DFT results

1. amorphous Al2O3 with 7.2 OH per nm², band of the bend of OH bonded to Al (mixed with the Al-O stretch of OH bonded to Al; the higher in wavenumber of 2 such; 2 modes per cell), 1.1 nm² cell: r²SCAN+rVV10 (remark: one small patch, and a learned potential made the glass) assigned motion's contribution to the vibrational band 43 %
2. amorphous Ga2O3, Ga atom (bonded to 5 O at 1.90 to 2.02 Å), defect-free, quenched sample 7: r²SCAN (remark: such values missed their lab check; a learned potential made the glass) C_Q (e²qQ/h) of ⁷¹Ga 13.3 MHz, electric-field-gradient (EFG) asymmetry η 0.30